Crystal  Space group  Functional  Stiffness matrix element C33 [GPa]  Stiffness matrix element C44 [GPa]  Poisson's ratio (Hill)  Longitudinal wave speed c_L in a polycrystal [km/s]  Polycrystalline shear wave velocity [km/s]  θ_D from the mean sound velocity [K]
ordered LiBr₀.₅I₀.₅  P4/mmm, #123  PBEsol  48.80  15.80  0.236  3.454  2.030  235.0